DFT results

With RPBE//rev-vdW-DF2, we obtain for Ru(PF₃)* decomposition to Ru* + PF₃* on Ru(0001) in the presence of 9.8 preadsorbed O per nm² (1.02 nm² surface supercell) (remark: the barrier may be too high, as the path starts above the reactants' lowest state; the saddle has no imaginary mode on a rigid slab) a barrier height from the adsorbed reactant to the transition state of 1.49 eV.